First-principles data

Al₂TeSe, sheet by HSE06@PBE -> ionisation energy 5.9 eV
cristobalite-type BAsO4 (I-4), neutral O vacancy, 30-atom cell by r2SCAN -> maximum host-atom displacement 0.436 Å
PbZnSe2 (R3m), sheet, 4 layers by HSE03 (remark: doubtful) -> ionisation energy 5.9 eV
Mn₃Sn (No. 194) by r2SCAN -> magnetization M 2.3 μ_B/atom
Pt₂AgCu₃ (No. 38) by PBEsol -> density of states within about 0.2 eV of the Fermi energy 0.365 states/eV per atom
CrW₃C₂N₂ (No. 42), neutral antisite chromium on the tungsten sublattice (CrW) (next to 4 C and 2 N), under -2.4% of biaxial strain in the (001) plane (on the ordered crystal's own axes), 24-atom cell, from the pure elements by PBE (remark: doubtful: it includes the strain energy of another functional's geometry) -> ΔEf -0.2 eV
β-disilver telluride (No. 14), phosphorus-for-tellurium substitution (PTe), 1 in 8 by PBEsol -> unit-cell parameter a 7.737 Å, cell length b 4.442 Å, cell length c 8.841 Å, average of the 8 shortest interatomic distances from the doping site 2.677 Å, change in average atomic volume -1.753 %
vacancy-ordered double perovskite cesium hexaiodoplatinate(IV), neutral cesium monovacancy (VCs), 36-atom cell by PBEsol (remark: doubtful: the moment doesn't fit the electron count, so bands are partly filled on this k-mesh) -> total magnetic moment per cell 0.782 μB, maximum atom-resolved spin moment 0.022 μB
GaSb (I-4m2), (100) surface, 16.6 Å film by r2SCAN -> WF 4.3 eV; vs experimental value: GaSb (F-43m): work function 4 eV (single crystal, (100) face, p-type)
(100) ZrGa₃ surface (No. 139), 7.8 Å film by r2SCAN -> density of states within about 0.2 eV of the Fermi energy 0.611 states/eV per atom
InGa₅P₃As₃ (No. 157) by PET-OMat-S (machine-learned potential) -> V/N 23 Å3/atom
TaMoSe₂Te₂ (No. 1), phosphorus-for-selenium substitution (PSe) (site 3 of 4), 1 in 8 by PBE+D3(BJ) (remark: doubtful) -> density of states within about 0.4 eV of the Fermi energy 0.549 states/eV per atom
InGa₂Al₂As₅ (No. 160) by PET-MAD-S 1.6+D3(BJ) (machine-learned potential) (remark: without LO-TO splitting) -> highest Γ-point phonon frequency 381 cm^-1
matlockite-type BaFCl (No. 129), oxygen-for-fluorine substitution (OF), 25% O by HSE06@PBE -> computed largest eigenvalue gap in the neighborhood of the Fermi level 3.700 eV, computed HOMO-LUMO gap 2.725 eV, total magnetic moment per cell 1 μB, maximum atom-resolved spin moment 0.468 μB
Hf₂VC₃ (No. 10) by PET-OMAD-S (machine-learned potential) -> isotropic shear modulus μ (Hill approximation) 175.8 GPa, VRH-averaged elastic modulus E 430.4 GPa, νH 0.224
(001) CuAuSn surface (No. 139), 12.8 Å film by LDA -> surface energy σ 1.0 J m-2